Calculated properties

With LAK on r2SCAN geometries, we obtain for GaN (P63mc) with Bi on 1.39% of the N sites (6.1×10²⁰ cm⁻³) (periodic array of neutral dopants, at the undoped r2SCAN lattice, no spin-orbit coupling) (remark: not checked against measurements) a band velocity relative to the undoped band's (corrected for the array's band folding, conduction band, at the level that one electron per dopant would reach) of 1, a spectral weight kept by the unfolded band (conduction band, at the level that one electron per dopant would reach) of 94 %, a share of the band on Bi (conduction band, at the level that one electron per dopant would reach) of 0.7 % and a share of the band on the replaced atom before doping (conduction band, at the level that one electron per dopant would reach) of 0.9 %.

Calculations on (CH3)3CNH2* dissociation into CH3C(CH2)(CH3)NH2* + H* on the Rh(111) surface at an acac coverage of 1.9 nm⁻² (1.57 nm² cell, acac: acetylacetonate) with rev-vdW-DF2 (remark: this method missed its lab check on clean surfaces' barriers; the clean surface's cell may differ in width) yield an energy of the transition state less that on the clean surface, both relative to the gas of 0.06 eV.

Calculations on a C dopant on an O site (CO) in A-type La2O3 (net spin 1 μB at charge +3 and 2 μB at charge +2, in a metastable form at charge +2) with HISS (remark: one charge is never the lowest (negative U); a lower electronic state was found; the carrier changes its orbital on the way; such barriers missed their lab check, and real ones can be far lower) yield a Marcus capture barrier (electron capture at charge +3) of 0.00 eV.

With harmonic transition-state theory on optB88-vdW//rev-vdW-DF2, we obtain for the reaction Co(tmeda)(CH3)Cl* → Co(tmeda)Cl* + CH3* on Co(0001) (tmeda: tetramethylethylenediamine) (remark: the same calculation in rev-vdW-DF2 missed its lab check on barriers; only an estimate, as no saddle converged) a log10 of the forward rate constant in s⁻¹ (200 °C) of 6.2, a log10 of the forward rate constant in s⁻¹ (300 °C) of 7.3 and a log10 of the forward rate constant in s⁻¹ (400 °C) of 8.0.

Calculations on BP (F-43m) with C on 1.56% of the B sites (6.7×10²⁰ cm⁻³) (periodic array of neutral dopants, at the undoped r2SCAN lattice, no spin-orbit coupling) with LAK on r2SCAN geometries (remark: not checked against measurements) yield a spectral weight kept by the unfolded band (at the Fermi surface) of 60 %, a share of the band on C (at the Fermi surface) of 7.2 % and a share of the band on the replaced atom before doping (at the Fermi surface) of 0.6 %.

With rev-vdW-DF2, we obtain for the reaction N2H4* → NH2NH* + H* on Ir(111) precovered with 3.1 acac per nm² (1.61 nm² cell, acac: acetylacetonate) (remark: this method missed its lab check on clean surfaces' barriers; the layer rearranges into a higher form than its reference, and a lower one may exist; the layer has a lower arrangement that the search missed; the barrier may be too high, as the path starts above the reactants' lowest state; the search may have missed a lower arrangement of the layer) an activation barrier from the adsorbed reactant of 0.94 eV.

With LAK on r2SCAN geometries, we obtain for an O atom (neighbours Ga at 1.79 Å (which has 3 O), In at 2.08 Å (5 O), In at 2.13 Å (6 O); 3.31 Å from the defect) at an O vacancy holding one H (charge 0; as H on metal; the missing O was bonded to 1 In, 1 Ga and 2 Zn; nearest metals Ga at 2.0 Å, In at 2.1 Å, Zn at 2.1 Å, Ga at 2.9 Å and Zn at 3.3 Å) in amorphous InGaZnO4 generated with a cooling rate of 3 K/ps (remark: not checked against measurements; a learned potential made the glass; this form is never the stable one in HSE06) an isotropic ¹⁷O hyperfine coupling of -33.5 MHz, a principal ¹⁷O hyperfine value (smallest in size) of -23.2 MHz, a principal ¹⁷O hyperfine value (middle in size) of -23.6 MHz and a principal ¹⁷O hyperfine value (largest in size) of -53.8 MHz.

With rev-vdW-DF2, we obtain for a 4-atom In nanocluster on the CH3-capped Si(111) surface, one CH3 per top Si atom (unreacted with the surface) (remark: the same calculation in r2SCAN+rVV10 missed its lab check) an energy of the heaped or upright form less the flat-lying form of 0.19 eV.

Calculations on V_Ga near the Al2O3/In0.5Ga0.5As(110) interface (5.0 Å into the In0.5Ga0.5As from interface 1, the upper (110) face of In0.5Ga0.5As against Al2O3, at a site bonded to 4 As) with HSE06 (remark: one site in one model; the defect moves or rebonds away from this site; not converged with the cell's size; this method missed its lab check) yield an effective correlation energy U (charge 0) of -0.05 eV and an effective correlation energy U (charge -1) of -0.48 eV.

Calculations on HCOOH(ads) on Ru(0001) precovered with cyclopentadienyl (Cp) groups at 1.3 per nm² (1.59 nm² cell) with rev-vdW-DF2 (remark: this method missed its lab check on clean surfaces) yield an adsorption energy (negative if bound) of -0.83 eV.

Calculations on CoCp(CO)2 adsorbed on bare TiN(100) (coverage 0.86 per nm², intact) with r2SCAN+rVV10 (remark: this method missed its lab check; partly dissociated, with a bond stretched by over 18%) yield an adsorption energy (negative if bound) of -2.20 eV.

Calculations on the reaction Si2H6* → 2 SiH3* on Si-terminated CoSi2(111) precovered with 1.3 iPr-amd per nm² (1.49 nm² cell, iPr-amd: N,N'-diisopropylacetamidinate) with rev-vdW-DF2 yield a Si-Si distance in the transition state (breaking bond) of 2.57 Å, a magnitude of the transition state's imaginary frequency (rigid slab) of 187 cm-1, a net Bader charge on the adsorbate in the transition state of -0.18 e and a zero-point correction to the forward barrier of -0.03 eV.

With HSE06, we obtain for the C–B complex (CN–BAl) in wurtzite AlN (space group P6_3mc, No. 186) (charge +2, spin 1/2, about Cs symmetry) a net spin on all the Al atoms of 0.14 electrons, a net spin on all the B atoms of 0.00 electrons, a net spin on all the C atoms of 0.63 electrons and a net spin on all the N atoms of 0.23 electrons.

Calculations on the reaction HfH(Cp)* → Hf(Cp)* + H* on Hf/N-terminated HfN(100) with harmonic transition-state theory on r2SCAN+rVV10//rev-vdW-DF2 (remark: the same calculation in rev-vdW-DF2 missed its lab check on barriers) yield a log10 of the forward rate constant in s⁻¹ (200 °C) of 1.0, a log10 of the forward rate constant in s⁻¹ (300 °C) of 3.2, a log10 of the forward rate constant in s⁻¹ (400 °C) of 4.8 and a log10 of the backward rate constant in s⁻¹ (300 °C, per site at unit coverages) of 9.0.

Calculations on the Ti–C complex (TiSi–CSi) in β-Si3N4 (charge +1, spin 1/2, about C1 symmetry, nucleus: N with 3 Si at 1.74 to 1.75 Å, 2.81 Å from the atom with the most spin) with HSE06 yield a principal ¹⁴N hyperfine value (smallest in size) of 2.11 MHz, a principal ¹⁴N hyperfine value (middle in size) of 2.12 MHz, a principal ¹⁴N hyperfine value (largest in size) of 12.4 MHz and a core-polarization part of the isotropic ¹⁴N hyperfine coupling of -3.22 MHz.

With PBEsol on HSE06 geometries, we obtain for the Sb–P complex (SbSi–PGe) in zinc-blende Si0.5Ge0.5 (space group F-43m, No. 216) (an ordered alloy, charge +1, spin 1/2, about C3v symmetry, nucleus: Si with 4 Ge at 2.39 to 2.40 Å, 9.64 Å from the atom with the most spin, mean of 3 alike) a net spin on the atom (in its Voronoi cell) of 0.006 electrons.

Calculations on substitutional phosphorus on an ruthenium site in a-Ru50Ti50 (mean over sites) with PBEsol on r2SCAN geometries (remark: not checked against measurements; a learned potential made the glass; sites were chosen for an easy hop of the host's atom) yield a binding energy to a neighbouring Ru vacancy (positive if they attract) of 0.09 eV and a barrier to hop into a neighbouring Ru vacancy of 0.47 eV.

Calculations on Si on C's site near the interface of SiO2 on 4H-SiC(11-20) (6.8 Å into the 4H-SiC from interface 1, at a site bonded to 4 Si) with HSE06 (remark: one site in one model; this method missed its lab check) yield an effective correlation energy U (charge +1) of 0.49 eV.

With r2SCAN+rVV10, we obtain for the ligand transfer F* + Si(CH3)3(OCH3) → OCH3* + SiF(CH3)3, which hands OCH3 to a top Li atom (originally bonded to 5 F) on LiF(100) slab (1.18 nm² cell) (remark: this method missed its lab check on barriers; a lower path may exist; a surface atom is also pulled from its site) an activation barrier (from the adsorbed state) of 2.25 eV, a transition-state energy (relative to the separated reactants) of 1.68 eV and a reverse barrier (from the adsorbed products) of 0.17 eV.

With PBEsol on HSE06 geometries, we obtain for an O vacancy with added 2 H (charge 0; 2.2 Å into the amorphous Al2O3 from the interface; nearest its centre are H at 1.2 Å, Al at 1.7 Å and O at 1.8 Å) in a stack of amorphous Al2O3 film on amorphous SiO2 (remark: atoms' shifts narrowly missed their lab check; one small model of the interface) an initial-state Al 2p binding-energy shift caused by the defect (one atom 1.7 Å from the defect's centre) of -0.19 eV, an initial-state O 1s binding-energy shift caused by the defect (one atom 1.8 Å from the defect's centre) of 0.25 eV, an initial-state Al 2p binding-energy shift caused by the defect (one atom 2.1 Å from the defect's centre) of 0.21 eV, an initial-state O 1s binding-energy shift caused by the defect (one atom 2.1 Å from the defect's centre) of 0.34 eV, an initial-state O 1s binding-energy shift caused by the defect (one atom 2.5 Å from the defect's centre) of 0.23 eV and an initial-state Al 2p binding-energy shift caused by the defect (one atom 2.6 Å from the defect's centre) of 0.31 eV.

Calculations on the O–S complex (O_{i}–S_{Ge}) in diamond-cubic Ge (space group Fd-3m, No. 227) (at the measured lattice, charge +1, Cs symmetry) with PBEsol (remark: the cell may be too small) yield a mean distance from O to 2 Ge neighbours (for the defect's O, 64-site cell, one k-point) of 1.780 Å and a mean distance from S to 2 Ge neighbours (for the defect's S, 64-site cell, one k-point) of 2.403 Å.

With RPBE on rescaled r2SCAN geometries, we obtain for interstitial N paired with F sitting off-centre in the Mo vacancy in Mo (space group Im-3m, No. 229) (108-site supercell) (remark: not checked against measurements; may include binding to the vacancy beside F; the interaction reaches far, so further shells and periodic images may matter; only an order of magnitude, with no vibrational entropy) a log10 of the equilibrium pairing constant (the pairs' concentration over the product of the lone atoms', all per host atom, in dilute solution at 100 °C) of 22.8 and a log10 of the equilibrium pairing constant (the pairs' concentration over the product of the lone atoms', all per host atom, in dilute solution at 400 °C) of 12.4.

Calculations on the recoil ejection of Hf from the surface of hydroxylated monoclinic HfO2(001), with 7.6 bridging OH per nm², then modified (OH replaced by F: 0.9 per nm²) (kick along the outward normal to the Hf atom, which has 5 Hf-O and 1 Hf-F bonds to the surface and lies 1.75 Å below the highest atom, 1.06 nm² cell at 0 K) with r2SCAN molecular dynamics (remark: not checked against measurements; may be off, as the trajectory didn't conserve energy well; it passes close to another atom) yield a threshold recoil energy (at which the Hf leaves as HfFO(OH)) of 17.0 eV.

Calculations on the removal of one surface atom as SrF2(g) on initially bare tetragonal SrTiO3(001), SrO-ended, after replacing 7.4 O per nm² by 2 F each (1.21 nm² cell) with rev-vdW-DF2//r2SCAN+rVV10 (remark: not checked against measurements; a rebuilt layer, which a real surface needn't reach; an upper bound) yield a removal energy (at the easiest site found, with any ligands taken from the surface) of 4.13 eV.